Calculated properties

monoclinic Zn₄Cd₂MgO₇ (space group Cm), under biaxial strain of -0.5% in the (001) plane | r2SCAN meta-GGA | strain energy per atom 0.408 meV/atom | average in-plane stress (σxx + σyy)/2 (tensile > 0) -1.240 GPa
CaF2-type iron disilicide, under biaxial strain of +1% in the (111) plane | MACE-MPA-0 (machine-learned potential) | strain energy per atom 1.678 meV/atom | average in-plane stress (σxx + σyy)/2 (tensile > 0) 2.071 GPa
cubic Mg₂SiO₄ (magnesium orthosilicate) (space group Fd3̄m), uniaxial [111] strain of -1.5% | r2SCAN meta-GGA | strain energy per atom 2.403 meV/atom | uniaxial stress (+ tensile, − compressive) -5.167 GPa
rhombohedral ordered In₀.₂₅Ga₀.₇₅As₀.₅Sb₀.₅ (space group R3m), +3% (112̄0) biaxial strain, out-of-plane dimension fixed | HSE06 hybrid DFT | strain energy per atom 20.67 meV/atom | average in-plane stress (σxx + σyy)/2 (tensile > 0) 3.651 GPa
triclinic GaAuTe₂ (space group P1), under biaxial strain of +0.5% in the (001) plane | rVV10 | strain energy per atom 0.290 meV/atom | average in-plane stress (σxx + σyy)/2 (tensile > 0) 0.303 GPa
tetragonal AlCuBaSi₂ (space group I4̄m2), ε = +1.6% along [001], all other strain components zero | SevenNet-l3i5 (machine-learned potential) | strain energy per atom 1.684 meV/atom | uniaxial stress (+ tensile, − compressive) 1.646 GPa
trigonal Rb₂CsAt₃ (space group P3̄m1), under biaxial strain of +1% in the (0001) plane | DFT-LDA | strain energy per atom 0.352 meV/atom | average in-plane stress (σxx + σyy)/2 (tensile > 0) 0.111 GPa
cubic InAuTi (space group F4̄3m), under biaxial strain of +3% in the (001) plane | PET-OMAD-S+D3(BJ) (machine-learned potential) | strain energy per atom 18.00 meV/atom | average in-plane stress (σxx + σyy)/2 (tensile > 0) 4.601 GPa